Compound & Symmetry & Theory & Result \\
\hline
silver phosphate & C2/c & r²SCAN & mean Bader basin volume V$_{Bader}$ of Ag 18.4 Å^3; mean Bader basin volume V$_{Bader}$ of P 2.8 Å^3; mean Bader basin volume V$_{Bader}$ of O 13.2 Å^3 \\
Tl$_3$LaSm$_2$S$_6$ & C2/m & r2SCAN+rVV10 & mean Bader basin volume V$_{Bader}$ of Tl 30.5 Å^3; mean Bader basin volume V$_{Bader}$ of La 21.1 Å^3; mean Bader basin volume V$_{Bader}$ of Sm 17.9 Å^3; mean Bader basin volume V$_{Bader}$ of S 30.3 Å^3 \\
Cu$_4$ZrTe$_4$ & I$\bar{4}$2m & r2SCAN+rVV10 & mean Bader basin volume V$_{Bader}$ of Cu 16.7 Å^3; mean Bader basin volume V$_{Bader}$ of Zr 15.2 Å^3; mean Bader basin volume V$_{Bader}$ of Te 34.4 Å^3 \\
Y$_3$CoNi & C2/m & r²SCAN & mean Bader basin volume V$_{Bader}$ of Y 20.8 Å^3; mean Bader basin volume V$_{Bader}$ of Co 28.6 Å^3; mean Bader basin volume V$_{Bader}$ of Ni 23.4 Å^3 \\
C$_{14}$H$_{16}$N$_2$S & P$\bar{1}$ & r2SCAN+rVV10 & mean Bader basin volume V$_{Bader}$ of C 9.8 Å^3; mean Bader basin volume V$_{Bader}$ of H 6.1 Å^3; mean Bader basin volume V$_{Bader}$ of N 16.3 Å^3; mean Bader basin volume V$_{Bader}$ of S 28.1 Å^3 \\
Rb$_{11}$O$_5$Br & C2/m & r2SCAN+rVV10 & mean Bader basin volume V$_{Bader}$ of Rb 28.6 Å^3; mean Bader basin volume V$_{Bader}$ of O 21.7 Å^3; mean Bader basin volume V$_{Bader}$ of Br 43.7 Å^3 \\
Sr2Pt3AuBi4 & P-4m2 & r2SCAN+rVV10 & mean Bader basin volume V$_{Bader}$ of Sr 20.6 Å^3; mean Bader basin volume V$_{Bader}$ of Pt 28.1 Å^3; mean Bader basin volume V$_{Bader}$ of Au 26.1 Å^3; mean Bader basin volume V$_{Bader}$ of Bi 26.6 Å^3 \\
La6AuGa & I4/mmm & r²SCAN & mean Bader basin volume V$_{Bader}$ of La 30.9 Å^3; mean Bader basin volume V$_{Bader}$ of Au 33.3 Å^3; mean Bader basin volume V$_{Bader}$ of Ga 28.6 Å^3 \\
SrAgSb$_2$ & P4/nmm & r2SCAN+rVV10 & mean Bader basin volume V$_{Bader}$ of Sr 19.6 Å^3; mean Bader basin volume V$_{Bader}$ of Ag 21.0 Å^3; mean Bader basin volume V$_{Bader}$ of Sb 34.9 Å^3 \\
BaB$_5$O$_7$F$_3$ & Cmc2$_1$ & r²SCAN & mean Bader basin volume V$_{Bader}$ of Ba 23.1 Å^3; mean Bader basin volume V$_{Bader}$ of B 1.3 Å^3; mean Bader basin volume V$_{Bader}$ of O 15.4 Å^3; mean Bader basin volume V$_{Bader}$ of F 16.2 Å^3 \\
Sr$_2$AgIn$_5$ & Cmcm & r²SCAN & mean Bader basin volume V$_{Bader}$ of Sr 21.6 Å^3; mean Bader basin volume V$_{Bader}$ of Ag 33.7 Å^3; mean Bader basin volume V$_{Bader}$ of In 30.0 Å^3 \\
MgGa4 & I4/mmm & r²SCAN & mean Bader basin volume V$_{Bader}$ of Mg 9.6 Å^3; mean Bader basin volume V$_{Bader}$ of Ga 21.5 Å^3 \\
RaSrSiS$_4$ & P2$_1$/m & r2SCAN+rVV10 & mean Bader basin volume V$_{Bader}$ of Ra 30.9 Å^3; mean Bader basin volume V$_{Bader}$ of Sr 18.7 Å^3; mean Bader basin volume V$_{Bader}$ of Si 5.4 Å^3; mean Bader basin volume V$_{Bader}$ of S 32.0 Å^3 \\
Li7TaO6 & R3 & r²SCAN & mean Bader basin volume V$_{Bader}$ of Li 2.9 Å^3; mean Bader basin volume V$_{Bader}$ of Ta 9.0 Å^3; mean Bader basin volume V$_{Bader}$ of O 16.4 Å^3 \\
CsTlHg2Cl6 & C2/c & r2SCAN+rVV10 & mean Bader basin volume V$_{Bader}$ of Cs 36.8 Å^3; mean Bader basin volume V$_{Bader}$ of Tl 29.9 Å^3; mean Bader basin volume V$_{Bader}$ of Hg 23.6 Å^3; mean Bader basin volume V$_{Bader}$ of Cl 31.9 Å^3 \\
Ru$_3$GaAl$_2$ & Cmmm & r²SCAN & mean Bader basin volume V$_{Bader}$ of Ru 19.7 Å^3; mean Bader basin volume V$_{Bader}$ of Ga 10.9 Å^3; mean Bader basin volume V$_{Bader}$ of Al 5.0 Å^3 \\